Simulation summary

Sr2IrTaO6 (C2/m), (31-2) surface | r2SCAN (remark: may be polar) | γ_surf 1.59 J m-2
rhombohedral Cu₃LuPt₂ (R3m, no. 160), (101̄4) surface plane | r²SCAN+rVV10 | γ_surf 2.01 J m-2
HeLu2Hf2O7 (Fd-3m), (110) surface | r2SCAN | γ_surf 1.03 J m-2
monoclinic C₃Ti₂V₂ (C2/m, no. 12), (101) surface plane | r2SCAN | γ_surf 2.31 J m-2
orthorhombic Ge₂Pd (Pnnm, no. 58), (110) surface plane | r2SCAN | γ_surf 0.84 J m-2
orthorhombic Ba₄O₁₀Sn₃ (Cmce, no. 64), (100) surface plane | r2SCAN | γ_surf 0.85 J m-2
Ti2Te (Pnma), (100) surface | PBEsol | γ_surf 1.10 J m-2
Ca3UN4 (I4/mmm), (100) surface | r2SCAN | γ_surf 0.85 J m-2
tetragonal Al₅Co₂Ta (I4/mmm, no. 139), (114) surface plane, treated as non-magnetic | r2SCAN | γ_surf 2.03 J m-2
orthorhombic Ca₂N₂Pt (Immm, no. 71), (101) surface plane | r2SCAN | γ_surf 0.90 J m-2
BaTl8 (I4/mmm), (111) surface | r²SCAN+rVV10 | γ_surf 0.55 J m-2
cubic AlCoMn₂ (F4̄3m, no. 216), (100) surface plane | r2SCAN | γ_surf 2.22 J m-2
GdFeO3-type O₃VY, (001) surface plane | r²SCAN+rVV10 | γ_surf 1.87 J m-2
tetragonal CuHgTe₂ (I4̄2d, no. 122), (103) surface plane | r²SCAN+rVV10 | γ_surf 0.41 J m-2
L21 AlCo₂Ti, (111) surface plane | r2SCAN | γ_surf 2.86 J m-2
CuPtSbS2 (Cmc21), (130) surface | r²SCAN+rVV10 | γ_surf 0.80 J m-2
triclinic AgGaS₅Zn₃ (P1, no. 1), (012) surface plane | r2SCAN | γ_surf 0.46 J m-2
ReSi (P213), (111) surface | r2SCAN | γ_surf 2.45 J m-2
monoclinic CdC₆H₉N₉·3H₂O (Cc, no. 9), (100) surface plane | r²SCAN+rVV10 | γ_surf 0.22 J m-2
trigonal Ge₇Nb₁₀ (P3̄1m, no. 162), (101̄1) surface plane | r2SCAN | γ_surf 1.90 J m-2
orthorhombic Ca₂₃NaO₃₂Sn₄ (Cmmm, no. 65), (110) surface plane | r2SCAN | γ_surf 0.76 J m-2
monoclinic GeIn₂Se₄ (C2/m, no. 12), (100) surface plane | r²SCAN+rVV10 | γ_surf 0.26 J m-2
monoclinic Ga₃Mg₂Pd (Cm, no. 8), (110) surface plane | r2SCAN | γ_surf 0.97 J m-2
Mg4GaAl3Cr4S16 (P2/m), (102) surface | r2SCAN (remark: perhaps lowered by a distortion) | γ_surf 0.97 J m-2
trigonal barium cobalt niobate (Ba₃CoNb₂O₉) (P3̄m1, no. 164), (112̄1) surface plane | r2SCAN | γ_surf 1.02 J m-2
double perovskite Ba₂BiO₆Y (Fm3̄m, no. 225), (100) surface plane | r²SCAN+rVV10 | γ_surf 1.23 J m-2
hexagonal Mn₆Sn₆Zr (P6/mmm, no. 191), (202̄1) surface plane | RPBE | γ_surf 1.03 J m-2
YFe3 (P63/mmc), (0001) surface | r2SCAN | γ_surf 1.62 J m-2
tetragonal CoNi₈ (I4/mmm, no. 139), (211) surface plane | r²SCAN+rVV10 | γ_surf 2.87 J m-2
tetragonal BiNiO₄ (I4₁md, no. 109), (100) surface plane | r²SCAN+U+rVV10 | γ_surf 0.94 J m-2
orthorhombic B₃CuIr₄ (Pmmm, no. 47), (001) surface plane | r2SCAN | γ_surf 1.86 J m-2
β-lithium boron nitride, (001) surface plane | r2SCAN | γ_surf 0.65 J m-2